Calculated properties

Calculations on LiCrO2 (Cmcm) with MACE-MPA-0 (machine-learned potential) (remark: doubtful) yield a highest zone-center phonon frequency of the computed cell of 581.6 cm-1.

Calculations on TiPdAu2 (Pmmn, orthorhombic) with GGA-PBEsol yield an electron-phonon resistivity at 300 K of 22.0 uOhm cm.

Calculations on VMo2Co9 (P-3m1, trigonal) with PBEsol+SOC yield a density of states N(E) averaged over approximately EF ± 0.4 eV of 0.978 states/eV per atom.

With WC, we obtain for NaSbSe2 (R-3m, rhombohedral) (remark: doubtful: it includes the strain energy of another functional's geometry) an E_form of -0.63 eV per atom.

With r2SCAN meta-GGA, we obtain for Ba2La2NaAgS6 (Amm2, orthorhombic) a calculated Eg of 2.34 eV.

Calculations on CsInS2 (I-4m2, tetragonal) with mBJ yield a calculated lowest direct band-gap energy E_dir of 2.858 eV.

With PET-MAD-S 1.6 (machine-learned potential), we obtain for Be2Zn4Se4STe (P1) a shear modulus (VRH average) of 34.18 GPa, a Hill Young's modulus EH of 86.80 GPa, a polycrystalline Poisson's ratio ν (Hill average) of 0.270, a polycrystalline longitudinal sound velocity of 4.689 km s⁻¹, a polycrystalline shear wave velocity of 2.632 km s⁻¹ and a Debye temperature (elastic) of 315.2 K.

With PET-OMat-S (machine-learned potential), we obtain for Y2RuZn2 (I4/mmm, tetragonal) a shear modulus (VRH average) of 29.30 GPa, a Hill Young's modulus EH of 77.28 GPa, a single-crystal elastic constant C11 of 127.8 GPa, a single-crystal elastic constant C12 of 41.75 GPa, a single-crystal elastic constant C13 of 58.10 GPa and a single-crystal elastic constant C33 of 79.00 GPa.

With DFT-LDA, we obtain for ordered LiBa0.5Ca0.5P (P-3m1, trigonal) a bulk modulus B0 of 52 GPa.

With rVV10, we obtain for ZrMoS3Te (P3m1, trigonal) a spin polarization around the Fermi energy of 46.45 %.

Calculations on Cs2MnCl5Br (I4mm, tetragonal) with r2SCAN meta-GGA yield an E_form of -1.74 eV per atom.

With TM, we obtain for CsLaHgBr6 (P312) (at 1 GPa) a cell volume per atom of 37.8 Å3/atom.

Calculations on Ag2Al2Se2TeS (P1) with mBEEF (remark: doubtful) yield a directionally averaged hole effective mass (harmonic mean) of 0.550 mₑ.

With HSE06+D3(BJ), we obtain for Al3VO4Cl4 (Fmm2) (on the lattice of Sc3VO4Cl4) a largest on-site spin moment of 1.688 μ_B.

Calculations on TaPtGa (P63/mmc, hexagonal) with r2SCAN+rVV10 yield a calculated Eg of 0.00 eV.

With r2SCAN meta-GGA, we obtain for ZrPtNi4 (F-43m, cubic) a unit cell dimension a of 6.725 Å, a ρ of 11.38 g cm⁻³, a mean NN distance of 2.503 Å, a shortest bond length from Pt to its first coordination sphere of 2.786 Å and a longest Pt bond length in the first coordination shell of 2.912 Å.

Calculations on Ti3RuCN (Imm2) with MACE-MPA-0 (machine-learned potential) yield a shear modulus (VRH average) of 83.30 GPa, a Hill Young's modulus EH of 214.8 GPa, a polycrystalline Poisson's ratio ν (Hill average) of 0.289, a polycrystalline longitudinal sound velocity of 6.770 km s⁻¹, a polycrystalline shear wave velocity of 3.686 km s⁻¹ and a Debye temperature (elastic) of 531.5 K.

With RPA@r2SCAN, we obtain for SnTi2O (Cmmm) an E_form of -1.25 eV per atom.

With N12, we obtain for NaTlS (P3m1, trigonal) an εs of 12.0.

Calculations on ScIrSi3 (I4mm, tetragonal) (lattice parameters set to YIrSi3 values) with PBEsol+SOC yield a calculated Eg of 0.00 eV.

Calculations on V2Ru2Co3Pt (Fmmm, orthorhombic) with SevenNet-l3i5 (machine-learned potential) yield an E_form of -0.17 eV per atom.

Calculations on Be4Mg3Se2Te5 (R3m, rhombohedral) with r2SCAN meta-GGA yield a CBM effective mass of 0.27 mₑ.

With r2SCAN meta-GGA, we obtain for Cu2ZnPbSe4 (I-4) an E_form of -0.41 eV per atom.

With WC, we obtain for HfZnIn2 (P4/mmm, tetragonal) (remark: without LO-TO splitting) a highest-frequency Γ mode without LO–TO splitting of 182 cm-1.